Simulation summary

Calculations on TiZnF₆ in R-3 with DD-r2SCANH+SOC yield a calculated band gap Eg of 9.5 eV.
With MVS, we obtain for ordered HgS₀.₆Te₀.₄ in I-4m2 a directional harmonic mean hole mass ⟨1/mh*⟩⁻¹ of 0.185 m₀.
With DFT-PBEsol, we obtain for BeLi₂GeSe₄ in I-4 a formation energy from the elements of -0.8 eV/atom.
Calculations on ZnGaTa₄C₂ in P-6m2 with PET-OMat-S (machine-learned potential) yield a formation energy from the elements of -0.5 eV/atom.
Calculations on WNa₂O₂F₄ in C2/m with DFT (LDA) yield an ε∞ (isotropic average) of 2.434 and a mean long-wavelength refractive index of 1.560.
With DFT (LDA), we obtain for Sc₂Zr₄C₃ in C2/m a formation energy from the elements of -0.6 eV/atom.
Calculations on PbCdF₆ in R-3 with DFT-r2SCAN (remark: without LO-TO splitting) yield a top zone-centre optical mode of 541 1/cm.
Calculations on Au₃Ca₂Sr in P4/mmm with PET-OMAD-S (machine-learned potential) yield a stiffness matrix element C44 of 23.64 GPa, a Poisson's ratio νH in the Hill approximation of 0.311, a polycrystalline longitudinal sound velocity of 3.013 km s⁻¹, a polycrystalline shear wave velocity of 1.577 km s⁻¹ and a Debye temperature from elastic wave velocities of 182.2 K.
With TASK, we obtain for Be3Zn3S4Te2 in P3m1 an average electron effective mass of 0.29 m₀.
Calculations on hexagonal delafossite CuYO₂ (ε = +1.6% along [0001], all other strain components zero) with r2SCAN+D3(BJ)-ATM (remark: without LO-TO splitting) yield a top zone-centre optical mode of 711 1/cm.
In the lab, unstrained WP (B31, Pnma) shows a band gap of 0 eV (a metal, no gap). With DFT-HSE06, we obtain for orthorhombic WP (uniaxial [100] strain of -1%) a calculated band gap Eg of 0.0 eV.
Calculations on SnBr4 in P-43m (on the lattice of SnCl4) with DD-r2SCANH yield a calculated minimum direct band gap of 4.203 eV.